{"formula": "RuZrC", "sg": "#189", "xc": "PET-OMat-S (machine-learned potential)", "shear modulus (VRH average) [GPa]": 132.0, "Hill Young's modulus EH [GPa]": 332.2, "elastic constant C11 [GPa]": 403.3, "elastic constant C12 [GPa]": 117.3, "elastic constant C13 [GPa]": 161.2, "elastic constant C33 [GPa]": 377.9}